DFT results

We ran r²SCAN on an O atom (bonded to 3 Ga; 2.83 Å from the defect) at interstitial H (charge +1; as a hydroxyl; nearest metals Ga at 2.4 Å, In at 2.7 Å, Ga at 2.8 Å, Zn at 2.9 Å and In at 3.5 Å) in InGaZnO4 (amorphous, low density, 5.53 g/cm³) (remark: such values missed their lab check; a learned potential made the glass) and found that its oxygen-17 quadrupolar coupling C_Q is -4.16 MHz and its electric-field-gradient (EFG) asymmetry η is 0.87.